Calculated properties

With r²SCAN, we obtain for monoclinic Mg2PdAu3Zn10 (space group No. 8) a mean density of states in a window of roughly ±0.4 eV centred on EF of 0.271 states/eV per atom.

Calculations on monoclinic Bi4P3Se (space group No. 6) with OFR2 yield a mean density of states in a window of roughly ±0.4 eV centred on EF of 0.386 states/eV per atom.

Calculations on Ga_Si (site 1 of 4) in orthorhombic Ge5Si4C (space group No. 44) (on 1 of 20 sublattice sites) with r2SCAN+SOC yield a mean density of states in a window of roughly ±0.4 eV centred on EF of 0.092 states/eV per atom.

With HSE, we obtain for a two-dimensional (2D) nanosheet of In3Se4 a mean density of states in a window of roughly ±0.4 eV centred on EF of 0.153 states/eV per atom.

Calculations on orthorhombic Pd3Au5 (space group No. 65) with GGA-PBEsol yield a mean density of states in a window of roughly ±0.4 eV centred on EF of 0.586 states/eV per atom.

Calculations on a neutral N vacancy (site 1 of 3) in ZrNb2N3 (space group P-6m2) (48-atom cell) with GGA-PBEsol yield a mean density of states in a window of roughly ±0.4 eV centred on EF of 0.333 states/eV per atom.

With GGA-PBEsol, we obtain for Ag substituting for Pd (next to 6 Cu and 8 Pd) in Pd7Cu4Ga (space group P-3m1) (1 in 21) (remark: doubtful: the average over energy may be far from the value at the Fermi level itself, and can even change the other way) a mean density of states in a window of roughly ±0.4 eV centred on EF of 0.556 states/eV per atom.

With GGA-PBEsol, we obtain for Au_Co in tetragonal HfCo2Al5 (space group No. 139) (on 1 of 8 sublattice sites) a mean density of states in a window of roughly ±0.4 eV centred on EF of 0.421 states/eV per atom.

With r²SCAN, we obtain for monoclinic Sc6GeS5 (space group No. 12) a mean density of states in a window of roughly ±0.4 eV centred on EF of 0.443 states/eV per atom.

Calculations on a neutral Sc vacancy in Sc2SeS (space group P63/mmc) (32-atom cell) with HSE (remark: doubtful: the average over energy may be far from the value at the Fermi level itself, and can even change the other way) yield a mean density of states in a window of roughly ±0.4 eV centred on EF of 0.318 states/eV per atom.

Calculations on Sb_Au in monoclinic CrMn2AuN (space group No. 3) (on 1 of 6 sublattice sites) with GGA-PBEsol (remark: doubtful) yield a mean density of states in a window of roughly ±0.4 eV centred on EF of 0.852 states/eV per atom, a spin polarisation in the vicinity of the Fermi level of -1.95 %, a M_tot per cell of 4.483 μ_B and a largest local magnetic moment (spin contribution) of 2.671 μ_B.

Calculations on La_Sr in cubic SrPdAg4 (space group No. 216) (on 1 of 4 sublattice sites) with GGA-PBEsol (remark: doubtful: the average over energy may be far from the value at the Fermi level itself, and can even change the other way) yield a mean density of states in a window of roughly ±0.4 eV centred on EF of 0.343 states/eV per atom.

Calculations on tetragonal HfTiV2Ge2 (space group No. 107) with r²SCAN yield a mean density of states in a window of roughly ±0.4 eV centred on EF of 0.561 states/eV per atom.

Calculations on trigonal Ta4Mn6NiAu (space group No. 164) with LDA yield a mean density of states in a window of roughly ±0.4 eV centred on EF of 0.991 states/eV per atom.

Calculations on La_Ba (next to 5 Ba and 4 Ga) in tetragonal Ba4AuGa (space group No. 123) (on 1 of 16 sublattice sites) with r2SCAN+SOC yield a mean density of states in a window of roughly ±0.4 eV centred on EF of 0.911 states/eV per atom.

With GGA-PBEsol, we obtain for Zn_Al (site 6 of 6) in trigonal CoCu3Al6 (space group No. 156) (on 1 of 18 sublattice sites) a mean density of states in a window of roughly ±0.4 eV centred on EF of 0.213 states/eV per atom.